Computed values

Within AM05, neutral antisite Ag on the Au sublattice in AuAg3 in Cmmm, #65 (supercell of 32 atoms) (remark: doubtful) is found to have an average DOS within approximately ±0.4 eV of the Fermi level of 0.246 states/eV per atom.
HfTi3N4 in Cmmm, #65 was studied in MS2, where its average DOS within approximately ±0.4 eV of the Fermi level equals 0.402 states/eV per atom.
A neutral Ta monovacancy in TaNbN in P4/nmm, #129 (supercell of 24 atoms) was studied in GGA-PBE, where its average DOS within approximately ±0.4 eV of the Fermi level equals 0.668 states/eV per atom.
Au2Hg6SO3 in Pmm2, #25 was studied in PBE+D3(BJ), where its average DOS within approximately ±0.4 eV of the Fermi level equals 0.353 states/eV per atom.
Within PW91, neutral antisite Si on the Ni sublattice in Co2NiSi6 in P-3m1, #164 (supercell of 36 atoms) is found to have an average DOS within approximately ±0.4 eV of the Fermi level of 0.251 states/eV per atom.
Experiment gives Pt (Fm-3m) a plasma energy of 5.1 eV. Within GGA-PBE, face-centered cubic platinum is found to have an average DOS within approximately ±0.4 eV of the Fermi level of 1.496 states/eV per atom, an orientationally averaged unscreened plasma frequency of 8.870 eV and a ρ_0λ averaged over transport directions of 3.481 10⁻¹⁶ Ω m².
Within GGA-PBE, Hf5Ge3 in P63/mcm, #193 is found to have an average DOS within approximately ±0.4 eV of the Fermi level of 0.517 states/eV per atom.
PtCu2 in I4/mmm, #139 was studied in GGA-PBEsol, where its average DOS within approximately ±0.4 eV of the Fermi level equals 0.450 states/eV per atom.
Within GGA-PBEsol, Ag3In4Sb in Pm is found to have an average DOS within approximately ±0.4 eV of the Fermi level of 0.366 states/eV per atom, a modulus of rigidity (Hill average) of 9.31 GPa and a VRH Young's modulus of 26.30 GPa.
Ti2CN in R-3m was studied in AM05, where its average DOS within approximately ±0.4 eV of the Fermi level equals 0.328 states/eV per atom.
Within GGA-PBEsol, InGaTe2 in Pm, #6 (remark: doubtful) is found to have an average DOS within approximately ±0.4 eV of the Fermi level of 0.432 states/eV per atom.
Br substituting for Se in PtSeTe in P3m1 (1 in 9) was studied in r²SCAN+rVV10, where its average DOS within approximately ±0.4 eV of the Fermi level equals 0.324 states/eV per atom.
Within GGA-PBEsol, Ti2PbC MAX phase is found to have an average DOS within approximately ±0.4 eV of the Fermi level of 0.536 states/eV per atom.
A neutral Mo monovacancy (site 2 of 2) in MoSiC2 in P3m1, #156 (supercell of 32 atoms) was studied in GGA-PBE, where its average DOS within approximately ±0.4 eV of the Fermi level equals 0.430 states/eV per atom.
Within PBEsol+U, WTi3O8 in Cmmm, #65 (remark: doubtful) is found to have an average DOS within approximately ±0.4 eV of the Fermi level of 0.300 states/eV per atom and a spin polarisation of the electronic states near the Fermi level of 41.03 %.
HfW3Al2C2 in P3m1, #156 was studied in LDA, where its average DOS within approximately ±0.4 eV of the Fermi level equals 0.428 states/eV per atom.